Relaxed structures from a DFT study of V on Ru's site at the basal ⟨a⟩ edge dislocation in Ru (P63/mmc)

They can include metastable forms and reference structures, such as a clean host or a free molecule. Learned potentials proposed many of the starting structures, and made any amorphous part.

The defect in the dipole's cell (Ru743V), relaxed in PBEsol with the first 496 atoms held:
744
Lattice="41.8698 0 0 0.0729 25.5336 2.3305 0 0 9.3219" pbc="T T T"
Ru 9.901 5.577 0.554
Ru 4.471 1.298 0.74
Ru 15.733 1.311 0.733
Ru 7.262 1.406 0.698
Ru 10.095 1.443 0.69
Ru 12.938 1.419 0.696
Ru 4.173 5.471 0.749
Ru 16.022 5.474 0.738
Ru 7.103 5.578 0.681
Ru 13.245 5.621 0.669
Ru 24.102 0.865 0.804
Ru 21.319 1.009 0.784
Ru 1.676 1.15 0.764
Ru 18.534 1.159 0.763
Ru 29.698 4.915 0.788
Ru 26.981 4.971 0.786
Ru 24.264 5.072 0.781
Ru 37.849 5.077 0.781
Ru 21.541 5.201 0.775
Ru 40.57 5.202 0.775
Ru 1.43 5.335 0.768
Ru 18.815 5.339 0.767
Ru 8.628 3.496 1.405
Ru 11.547 3.532 1.365
Ru 0.19 3.17 1.537
Ru 20.036 3.173 1.536
Ru 2.963 3.311 1.514
Ru 17.249 3.324 1.504
Ru 5.788 3.47 1.456
Ru 14.428 3.473 1.461
Ru 31.063 7.032 1.546
Ru 25.691 7.139 1.548
Ru 28.376 7.061 1.546
Ru 33.751 7.065 1.547
Ru 36.436 7.144 1.549
Ru 25.809 11.398 1.529
Ru 23.187 11.537 1.545
Ru 23.345 15.846 1.531
Ru 25.554 2.906 1.566
Ru 22.799 3.031 1.552
Ru 23.013 7.254 1.551
Ru 39.115 7.257 1.551
Ru 20.35 7.39 1.56
Ru 41.782 7.389 1.557
Ru 2.553 7.53 1.575
Ru 17.712 7.539 1.58
Ru 5.15 7.698 1.622
Ru 15.136 7.723 1.636
Ru 20.576 11.691 1.563
Ru 41.578 11.687 1.561
Ru 2.316 11.837 1.58
Ru 17.971 11.848 1.583
Ru 4.92 11.984 1.602
Ru 15.368 11.998 1.605
Ru 7.533 12.089 1.621
Ru 10.146 12.115 1.636
Ru 12.755 12.094 1.623
Ru 20.738 16.004 1.55
Ru 18.112 16.15 1.561
Ru 4.835 16.262 1.568
Ru 7.493 16.35 1.574
Ru 15.468 16.273 1.569
Ru 10.153 16.38 1.577
Ru 12.812 16.356 1.575
Ru 7.663 7.888 1.708
Ru 12.62 7.874 1.74
Ru 10.159 7.818 1.769
Ru 11.422 5.6 2.842
Ru 8.68 5.588 2.918
Ru 8.665 1.425 3.028
Ru 11.523 1.447 3.008
Ru 14.332 1.374 3.049
Ru 5.598 5.536 3.048
Ru 25.491 0.802 3.143
Ru 22.711 0.936 3.125
Ru 19.927 1.083 3.104
Ru 3.072 1.224 3.084
Ru 17.135 1.235 3.081
Ru 5.876 1.366 3.051
Ru 28.34 4.937 3.118
Ru 31.057 4.91 3.119
Ru 25.622 5.018 3.114
Ru 36.492 5.023 3.114
Ru 22.904 5.135 3.109
Ru 39.209 5.138 3.109
Ru 0.062 5.268 3.103
Ru 20.179 5.269 3.102
Ru 2.804 5.402 3.094
Ru 17.424 5.408 3.087
Ru 14.637 5.551 3.055
Ru 28.409 9.181 3.082
Ru 31.069 9.156 3.08
Ru 33.728 9.185 3.083
Ru 25.753 9.265 3.088
Ru 36.386 9.271 3.089
Ru 23.11 9.389 3.096
Ru 39.031 9.393 3.096
Ru 20.483 9.535 3.108
Ru 41.662 9.532 3.106
Ru 2.405 9.682 3.123
Ru 17.877 9.694 3.126
Ru 23.251 13.691 3.074
Ru 20.646 13.848 3.094
Ru 2.259 13.991 3.11
Ru 18.035 14.002 3.112
Ru 4.883 14.128 3.126
Ru 15.413 14.139 3.127
Ru 7.516 14.218 3.138
Ru 12.781 14.225 3.141
Ru 10.149 14.255 3.145
Ru 23.505 17.998 3.076
Ru 20.871 18.149 3.099
Ru 18.208 18.285 3.106
Ru 4.784 18.389 3.108
Ru 15.529 18.399 3.109
Ru 7.47 18.469 3.11
Ru 10.157 18.503 3.111
Ru 12.845 18.476 3.11
Ru 21.185 22.365 3.122
Ru 18.419 22.509 3.104
Ru 4.67 22.621 3.091
Ru 15.664 22.633 3.09
Ru 7.418 22.709 3.08
Ru 10.166 22.745 3.076
Ru 12.916 22.717 3.08
Ru 4.992 9.849 3.151
Ru 15.295 9.866 3.158
Ru 7.577 9.971 3.202
Ru 10.145 9.992 3.228
Ru 12.716 9.982 3.209
Ru 10.095 3.496 3.707
Ru 12.965 3.523 3.729
Ru 4.374 3.387 3.818
Ru 15.847 3.402 3.819
Ru 7.219 3.535 3.766
Ru 6.004 24.78 3.836
Ru 14.339 24.794 3.835
Ru 8.776 24.852 3.818
Ru 11.563 24.857 3.816
Ru 26.929 2.857 3.902
Ru 24.178 2.965 3.89
Ru 21.42 3.101 3.875
Ru 40.679 3.101 3.876
Ru 1.574 3.241 3.858
Ru 18.645 3.248 3.851
Ru 29.719 7.038 3.877
Ru 32.407 7.041 3.877
Ru 27.032 7.095 3.877
Ru 35.094 7.098 3.878
Ru 24.351 7.192 3.88
Ru 37.776 7.198 3.88
Ru 21.679 7.32 3.885
Ru 40.451 7.322 3.884
Ru 1.236 7.458 3.894
Ru 19.028 7.463 3.896
Ru 3.858 7.61 3.922
Ru 16.419 7.627 3.931
Ru 27.124 11.348 3.852
Ru 24.496 11.463 3.868
Ru 21.881 11.614 3.884
Ru 1.012 11.762 3.901
Ru 19.273 11.769 3.903
Ru 3.618 11.914 3.922
Ru 16.671 11.926 3.925
Ru 6.225 12.043 3.942
Ru 14.065 12.057 3.946
Ru 22.046 15.927 3.871
Ru 19.427 16.079 3.886
Ru 3.511 16.205 3.895
Ru 16.792 16.215 3.895
Ru 6.163 16.311 3.901
Ru 14.141 16.321 3.902
Ru 8.823 16.374 3.906
Ru 11.482 16.376 3.906
Ru 22.414 20.2 3.89
Ru 19.677 20.339 3.882
Ru 3.369 20.455 3.876
Ru 16.955 20.466 3.876
Ru 6.086 20.557 3.871
Ru 8.803 20.618 3.868
Ru 11.521 20.618 3.868
Ru 14.239 20.567 3.871
Ru 22.684 24.381 3.895
Ru 19.899 24.53 3.872
Ru 3.228 24.663 3.855
Ru 17.116 24.674 3.852
Ru 6.408 7.809 3.983
Ru 13.884 7.835 4.021
Ru 8.841 12.116 3.961
Ru 11.449 12.112 3.962
Ru 8.9 7.882 4.086
Ru 11.399 7.853 4.086
Ru 10.269 5.571 5.209
Ru 13.051 5.58 5.301
Ru 21.319 1.009 5.445
Ru 1.677 1.151 5.426
Ru 18.533 1.158 5.423
Ru 4.471 1.296 5.399
Ru 15.732 1.314 5.398
Ru 7.263 1.408 5.362
Ru 10.099 1.441 5.35
Ru 12.938 1.415 5.354
Ru 29.699 4.918 5.45
Ru 26.981 4.971 5.446
Ru 24.264 5.072 5.442
Ru 37.85 5.078 5.442
Ru 21.542 5.2 5.436
Ru 40.57 5.203 5.437
Ru 1.424 5.335 5.429
Ru 18.805 5.34 5.428
Ru 4.2 5.466 5.408
Ru 16.055 5.485 5.403
Ru 6.974 5.611 5.356
Ru 27.08 9.217 5.416
Ru 29.738 9.161 5.411
Ru 32.398 9.161 5.412
Ru 35.058 9.222 5.416
Ru 24.429 9.324 5.422
Ru 37.711 9.328 5.423
Ru 21.794 9.461 5.431
Ru 40.349 9.462 5.431
Ru 1.101 9.605 5.444
Ru 19.177 9.613 5.447
Ru 24.552 13.614 5.393
Ru 21.949 13.77 5.415
Ru 19.341 13.926 5.434
Ru 3.57 14.062 5.449
Ru 22.193 18.076 5.422
Ru 19.542 18.219 5.433
Ru 3.444 18.335 5.437
Ru 16.87 18.346 5.438
Ru 6.126 18.435 5.439
Ru 14.188 18.442 5.44
Ru 8.813 18.493 5.441
Ru 11.502 18.498 5.441
Ru 19.799 22.439 5.442
Ru 3.295 22.563 5.428
Ru 17.041 22.574 5.428
Ru 6.044 22.671 5.416
Ru 8.793 22.734 5.408
Ru 11.54 22.739 5.406
Ru 14.29 22.681 5.415
Ru 24.102 0.865 5.465
Ru 3.703 9.761 5.466
Ru 16.585 9.782 5.469
Ru 6.28 9.925 5.505
Ru 14.003 9.938 5.516
Ru 16.725 14.076 5.45
Ru 6.198 14.183 5.463
Ru 8.833 14.246 5.474
Ru 14.098 14.19 5.466
Ru 11.465 14.251 5.474
Ru 22.573 22.291 5.466
Ru 8.864 9.995 5.552
Ru 11.425 9.997 5.553
Ru 8.654 3.524 6.037
Ru 5.778 3.46 6.131
Ru 11.563 3.492 6.06
Ru 14.411 3.491 6.104
Ru 10.173 24.868 6.145
Ru 25.555 2.905 6.227
Ru 22.8 3.03 6.213
Ru 0.189 3.17 6.199
Ru 20.034 3.174 6.195
Ru 2.968 3.313 6.171
Ru 17.253 3.323 6.17
Ru 31.063 7.032 6.207
Ru 25.691 7.139 6.209
Ru 28.375 7.061 6.207
Ru 33.75 7.065 6.208
Ru 36.436 7.144 6.209
Ru 23.013 7.254 6.212
Ru 39.115 7.258 6.212
Ru 20.35 7.39 6.219
Ru 41.782 7.389 6.219
Ru 2.556 7.528 6.234
Ru 17.717 7.541 6.242
Ru 25.809 11.4 6.19
Ru 23.187 11.538 6.206
Ru 20.576 11.691 6.224
Ru 41.578 11.687 6.222
Ru 2.316 11.837 6.241
Ru 17.971 11.849 6.244
Ru 23.345 15.846 6.192
Ru 20.739 16.005 6.21
Ru 18.112 16.15 6.222
Ru 4.835 16.262 6.229
Ru 7.493 16.349 6.235
Ru 15.468 16.273 6.23
Ru 10.152 16.38 6.238
Ru 12.812 16.356 6.235
Ru 21.04 20.27 6.215
Ru 18.316 20.404 6.209
Ru 4.727 20.509 6.204
Ru 15.597 20.52 6.204
Ru 7.445 20.594 6.2
Ru 10.162 20.626 6.198
Ru 12.879 20.6 6.2
Ru 24.083 24.305 6.236
Ru 21.291 24.456 6.213
Ru 18.507 24.604 6.193
Ru 4.617 24.726 6.174
Ru 15.727 24.736 6.174
Ru 7.388 24.823 6.159
Ru 12.949 24.831 6.153
Ru 5.148 7.696 6.282
Ru 15.139 7.734 6.302
Ru 4.92 11.984 6.263
Ru 15.369 11.998 6.266
Ru 7.533 12.088 6.28
Ru 10.145 12.115 6.297
Ru 12.755 12.094 6.286
Ru 10.139 7.82 6.431
Ru 7.669 7.877 6.381
Ru 12.633 7.89 6.387
Ru 8.727 5.606 7.514
Ru 11.46 5.591 7.553
Ru 3.073 1.223 7.745
Ru 17.135 1.237 7.741
Ru 5.872 1.363 7.715
Ru 8.673 1.441 7.674
Ru 11.529 1.432 7.689
Ru 14.325 1.382 7.705
Ru 5.578 5.539 7.727
Ru 14.614 5.551 7.693
Ru 28.409 9.181 7.743
Ru 31.068 9.156 7.74
Ru 33.728 9.184 7.744
Ru 25.753 9.266 7.749
Ru 23.251 13.691 7.735
Ru 23.509 18.001 7.739
Ru 7.418 22.709 7.742
Ru 10.167 22.744 7.737
Ru 12.915 22.716 7.74
Ru 25.493 0.8 7.807
Ru 22.712 0.935 7.785
Ru 19.926 1.083 7.765
Ru 28.34 4.937 7.779
Ru 31.057 4.91 7.78
Ru 25.622 5.018 7.775
Ru 36.492 5.023 7.775
Ru 22.904 5.135 7.77
Ru 39.209 5.138 7.77
Ru 0.06 5.268 7.764
Ru 20.178 5.269 7.763
Ru 2.807 5.401 7.752
Ru 17.427 5.41 7.752
Ru 36.386 9.271 7.75
Ru 23.109 9.389 7.757
Ru 39.031 9.393 7.757
Ru 20.483 9.535 7.768
Ru 41.662 9.532 7.768
Ru 2.405 9.682 7.783
Ru 17.878 9.694 7.788
Ru 4.992 9.846 7.812
Ru 15.296 9.871 7.82
Ru 20.646 13.849 7.755
Ru 2.259 13.991 7.771
Ru 18.035 14.002 7.772
Ru 4.883 14.127 7.786
Ru 15.413 14.14 7.789
Ru 7.516 14.219 7.8
Ru 12.781 14.225 7.801
Ru 10.149 14.255 7.806
Ru 20.871 18.149 7.758
Ru 18.207 18.285 7.767
Ru 4.785 18.389 7.769
Ru 15.53 18.399 7.77
Ru 7.469 18.47 7.771
Ru 10.158 18.503 7.772
Ru 12.845 18.476 7.771
Ru 21.182 22.366 7.782
Ru 18.419 22.508 7.765
Ru 4.671 22.622 7.751
Ru 15.664 22.633 7.752
Ru 7.572 9.978 7.861
Ru 10.147 9.992 7.889
Ru 12.711 9.979 7.872
Ru 7.233 3.523 8.403
Ru 10.09 3.501 8.373
Ru 12.978 3.547 8.415
Ru 21.419 3.101 8.536
Ru 40.678 3.101 8.538
Ru 1.576 3.241 8.517
Ru 18.647 3.249 8.515
Ru 4.365 3.387 8.488
Ru 15.836 3.402 8.469
Ru 29.719 7.039 8.538
Ru 32.407 7.04 8.538
Ru 27.032 7.094 8.539
Ru 35.094 7.1 8.539
Ru 24.351 7.193 8.541
Ru 37.776 7.197 8.541
Ru 21.679 7.32 8.545
Ru 40.451 7.322 8.545
Ru 27.124 11.346 8.514
Ru 24.496 11.464 8.529
Ru 21.881 11.613 8.545
Ru 22.045 15.927 8.533
Ru 19.428 16.078 8.547
Ru 19.678 20.338 8.543
Ru 3.37 20.455 8.537
Ru 16.956 20.466 8.537
Ru 6.086 20.557 8.532
Ru 8.803 20.615 8.529
Ru 11.521 20.622 8.529
Ru 14.238 20.566 8.532
Ru 19.899 24.531 8.533
Ru 3.229 24.663 8.515
Ru 17.116 24.675 8.513
Ru 6.003 24.781 8.498
Ru 8.778 24.85 8.479
Ru 14.338 24.793 8.495
Ru 11.565 24.858 8.479
Ru 26.929 2.857 8.563
Ru 24.178 2.964 8.551
Ru 1.237 7.458 8.554
Ru 19.03 7.463 8.559
Ru 3.858 7.607 8.583
Ru 16.42 7.631 8.595
Ru 1.012 11.762 8.562
Ru 19.273 11.769 8.564
Ru 3.618 11.912 8.583
Ru 16.671 11.928 8.587
Ru 6.224 12.047 8.604
Ru 8.841 12.112 8.62
Ru 11.449 12.118 8.625
Ru 14.064 12.053 8.607
Ru 3.511 16.204 8.556
Ru 16.792 16.216 8.557
Ru 6.163 16.312 8.562
Ru 14.141 16.32 8.564
Ru 8.823 16.373 8.567
Ru 11.483 16.377 8.567
Ru 22.405 20.2 8.551
Ru 22.684 24.38 8.554
Ru 6.411 7.811 8.66
Ru 13.888 7.837 8.66
Ru 8.905 7.877 8.739
Ru 11.405 7.865 8.753
Ru 27.08 9.218 10.076
Ru 29.738 9.159 10.072
Ru 32.398 9.162 10.073
Ru 35.058 9.221 10.077
Ru 24.429 9.323 10.083
Ru 37.71 9.328 10.084
Ru 21.794 9.461 10.093
Ru 40.349 9.461 10.092
Ru 1.102 9.605 10.105
Ru 19.177 9.613 10.107
Ru 3.701 9.763 10.126
Ru 16.581 9.779 10.133
Ru 24.551 13.611 10.053
Ru 21.949 13.771 10.076
Ru 19.341 13.926 10.095
Ru 3.57 14.063 10.11
Ru 16.725 14.075 10.112
Ru 6.198 14.181 10.124
Ru 8.833 14.248 10.134
Ru 11.465 14.249 10.136
Ru 14.098 14.192 10.126
Ru 22.192 18.076 10.081
Ru 19.542 18.219 10.095
Ru 3.444 18.335 10.098
Ru 16.87 18.346 10.099
Ru 6.126 18.434 10.101
Ru 14.188 18.444 10.101
Ru 8.813 18.495 10.102
Ru 11.502 18.497 10.102
Ru 22.571 22.291 10.124
Ru 19.8 22.439 10.104
Ru 3.295 22.563 10.089
Ru 17.041 22.575 10.089
Ru 6.044 22.671 10.077
Ru 8.793 22.735 10.068
Ru 11.541 22.739 10.069
Ru 14.289 22.68 10.076
Ru 6.283 9.923 10.167
Ru 14.004 9.938 10.177
Ru 8.863 10.001 10.21
Ru 11.424 9.991 10.218
Ru 4.617 24.724 10.837
Ru 15.725 24.739 10.833
Ru 7.392 24.823 10.816
Ru 12.953 24.833 10.817
Ru 10.167 24.869 10.807
Ru 21.041 20.27 10.877
Ru 18.316 20.404 10.87
Ru 4.728 20.509 10.865
Ru 15.597 20.52 10.865
Ru 7.445 20.593 10.861
Ru 10.162 20.626 10.859
Ru 12.88 20.6 10.861
Ru 24.082 24.303 10.898
Ru 21.292 24.456 10.874
Ru 18.506 24.604 10.854
Ru 26.877 0.748 0.822
Ru 29.649 0.683 0.84
Ru 32.438 0.682 0.842
Ru 35.211 0.746 0.823
Ru 37.987 0.867 0.803
Ru 40.765 1.007 0.785
Ru 32.417 4.919 0.789
Ru 35.133 4.975 0.786
Ru 31.083 15.548 1.425
Ru 28.515 15.56 1.447
Ru 28.441 11.313 1.516
Ru 31.073 11.283 1.511
Ru 33.706 11.315 1.517
Ru 36.338 11.405 1.53
Ru 38.963 11.539 1.545
Ru 33.655 15.56 1.455
Ru 25.929 15.67 1.499
Ru 36.237 15.675 1.5
Ru 38.821 15.845 1.532
Ru 41.431 15.999 1.55
Ru 28.302 2.822 1.578
Ru 31.05 2.792 1.581
Ru 33.8 2.819 1.577
Ru 36.547 2.908 1.568
Ru 39.299 3.031 1.553
Ru 2.191 16.139 1.561
Ru 28.6 17.651 2.929
Ru 31.097 17.718 2.881
Ru 33.579 17.702 2.928
Ru 28.469 13.445 3.032
Ru 31.08 13.423 3.02
Ru 33.691 13.45 3.035
Ru 26.089 17.811 3.019
Ru 36.095 17.818 3.029
Ru 36.597 0.799 3.144
Ru 39.375 0.934 3.125
Ru 0.285 1.078 3.106
Ru 33.775 4.941 3.117
Ru 25.854 13.541 3.052
Ru 36.303 13.546 3.054
Ru 38.908 13.691 3.075
Ru 41.516 13.843 3.094
Ru 38.672 18.002 3.079
Ru 41.313 18.142 3.098
Ru 2.105 18.275 3.106
Ru 23.963 22.216 3.148
Ru 38.245 22.217 3.148
Ru 41.026 22.361 3.121
Ru 1.916 22.498 3.105
Ru 28.266 0.707 3.165
Ru 31.044 0.668 3.174
Ru 33.826 0.707 3.162
Ru 35.406 22.039 3.209
Ru 26.794 22.053 3.21
Ru 29.641 22.043 3.262
Ru 32.544 22.016 3.289
Ru 29.758 11.287 3.843
Ru 32.389 11.291 3.843
Ru 29.803 15.542 3.763
Ru 27.223 15.603 3.803
Ru 32.366 15.55 3.76
Ru 34.946 15.615 3.805
Ru 24.64 15.759 3.849
Ru 37.527 15.762 3.849
Ru 29.678 2.798 3.911
Ru 32.424 2.801 3.91
Ru 35.174 2.86 3.902
Ru 37.921 2.967 3.891
Ru 35.023 11.353 3.853
Ru 37.652 11.468 3.868
Ru 40.272 11.612 3.883
Ru 40.124 15.924 3.872
Ru 0.874 16.07 3.886
Ru 25.164 20.055 3.914
Ru 37.029 20.057 3.916
Ru 39.794 20.195 3.888
Ru 0.645 20.329 3.882
Ru 25.482 24.227 3.92
Ru 36.738 24.233 3.925
Ru 39.538 24.379 3.895
Ru 0.448 24.523 3.874
Ru 28.121 19.955 4.004
V 34.159 19.954 4.005
Ru 28.272 24.125 3.965
Ru 31.105 24.1 3.972
Ru 33.945 24.11 3.965
Ru 30.931 19.96 4.117
Ru 29.835 17.677 5.23
Ru 32.338 17.676 5.219
Ru 27.346 17.707 5.304
Ru 34.824 17.716 5.319
Ru 40.765 1.006 5.445
Ru 32.416 4.917 5.449
Ru 35.133 4.976 5.447
Ru 29.775 13.426 5.355
Ru 32.382 13.425 5.352
Ru 27.158 13.482 5.372
Ru 34.999 13.489 5.373
Ru 37.606 13.616 5.394
Ru 40.211 13.768 5.415
Ru 0.952 13.918 5.433
Ru 24.806 17.913 5.388
Ru 37.369 17.919 5.391
Ru 39.986 18.072 5.423
Ru 0.77 18.209 5.433
Ru 0.537 22.431 5.443
Ru 26.877 0.746 5.482
Ru 29.652 0.682 5.502
Ru 32.439 0.682 5.502
Ru 35.213 0.749 5.483
Ru 37.986 0.865 5.465
Ru 25.368 22.138 5.499
Ru 36.834 22.132 5.501
Ru 39.637 22.287 5.464
Ru 28.243 22.011 5.586
Ru 31.111 22.039 5.611
Ru 33.977 21.98 5.556
Ru 31.083 15.549 6.087
Ru 28.51 15.555 6.109
Ru 33.647 15.558 6.106
Ru 28.302 2.822 6.237
Ru 31.052 2.791 6.242
Ru 33.8 2.824 6.239
Ru 36.547 2.908 6.228
Ru 39.299 3.032 6.214
Ru 28.441 11.313 6.177
Ru 31.073 11.281 6.171
Ru 33.705 11.317 6.177
Ru 36.338 11.402 6.191
Ru 38.963 11.54 6.206
Ru 25.929 15.674 6.16
Ru 36.235 15.676 6.161
Ru 38.821 15.847 6.194
Ru 41.431 15.998 6.21
Ru 2.191 16.139 6.222
Ru 23.793 20.13 6.23
Ru 38.404 20.128 6.23
Ru 41.156 20.263 6.216
Ru 2.009 20.394 6.209
Ru 38.139 24.301 6.237
Ru 40.928 24.451 6.214
Ru 1.839 24.594 6.195
Ru 26.574 19.988 6.263
Ru 35.623 19.981 6.257
Ru 29.688 24.091 6.309
Ru 32.54 24.109 6.293
Ru 26.882 24.164 6.27
Ru 35.342 24.164 6.268
Ru 32.475 19.937 6.432
Ru 29.772 19.932 6.485
Ru 31.079 17.727 7.542
Ru 33.573 17.64 7.597
Ru 28.609 17.66 7.581
Ru 28.468 13.444 7.694
Ru 31.078 13.423 7.68
Ru 33.688 13.444 7.694
Ru 25.854 13.541 7.713
Ru 36.304 13.544 7.713
Ru 38.908 13.691 7.736
Ru 26.091 17.818 7.684
Ru 36.082 17.821 7.689
Ru 38.674 17.998 7.74
Ru 28.263 0.708 7.823
Ru 31.047 0.67 7.835
Ru 33.826 0.709 7.825
Ru 36.598 0.805 7.804
Ru 39.375 0.935 7.786
Ru 0.285 1.078 7.767
Ru 33.775 4.94 7.779
Ru 41.516 13.843 7.755
Ru 41.311 18.142 7.76
Ru 2.106 18.275 7.767
Ru 23.966 22.215 7.813
Ru 38.246 22.216 7.809
Ru 41.025 22.36 7.782
Ru 1.917 22.499 7.766
Ru 29.655 22.013 7.95
Ru 32.566 22.043 7.925
Ru 35.409 22.047 7.866
Ru 26.784 22.065 7.856
Ru 29.802 15.544 8.42
Ru 32.363 15.539 8.426
Ru 29.757 11.288 8.503
Ru 32.388 11.289 8.505
Ru 35.023 11.353 8.514
Ru 37.652 11.467 8.529
Ru 40.271 11.613 8.544
Ru 27.22 15.601 8.464
Ru 34.944 15.601 8.465
Ru 24.642 15.762 8.508
Ru 37.527 15.763 8.509
Ru 40.123 15.924 8.533
Ru 0.874 16.07 8.547
Ru 39.787 20.195 8.55
Ru 0.648 20.33 8.543
Ru 0.449 24.523 8.535
Ru 29.677 2.799 8.571
Ru 32.425 2.799 8.572
Ru 35.173 2.86 8.564
Ru 37.922 2.967 8.552
Ru 27.978 19.921 8.645
Ru 25.191 20.063 8.578
Ru 37.037 20.057 8.573
Ru 28.274 24.122 8.622
Ru 31.109 24.097 8.632
Ru 33.949 24.124 8.623
Ru 25.481 24.229 8.584
Ru 36.738 24.225 8.582
Ru 39.536 24.378 8.556
Ru 34.052 19.951 8.665
Ru 31.253 19.97 8.775
Ru 29.83 17.668 9.887
Ru 32.335 17.677 9.896
Ru 29.775 13.421 10.014
Ru 32.383 13.427 10.017
Ru 27.159 13.485 10.034
Ru 34.998 13.487 10.035
Ru 27.343 17.705 9.979
Ru 34.827 17.702 9.962
Ru 24.805 17.91 10.047
Ru 37.607 13.616 10.054
Ru 40.211 13.768 10.076
Ru 0.952 13.917 10.094
Ru 37.37 17.917 10.052
Ru 39.985 18.072 10.085
Ru 0.77 18.21 10.094
Ru 39.635 22.288 10.126
Ru 0.537 22.431 10.103
Ru 28.233 21.995 10.226
Ru 33.973 22.008 10.249
Ru 25.378 22.137 10.169
Ru 36.834 22.136 10.164
Ru 31.109 22.046 10.276
Ru 26.6 19.99 10.943
Ru 35.602 19.974 10.917
Ru 23.79 20.128 10.888
Ru 38.399 20.129 10.886
Ru 41.156 20.263 10.877
Ru 2.008 20.394 10.87
Ru 26.888 24.159 10.934
Ru 35.332 24.166 10.931
Ru 38.138 24.303 10.897
Ru 40.927 24.452 10.875
Ru 1.839 24.594 10.856
Ru 29.678 24.11 10.957
Ru 32.544 24.099 10.966
Ru 29.728 19.949 11.088
Ru 32.476 19.939 11.134
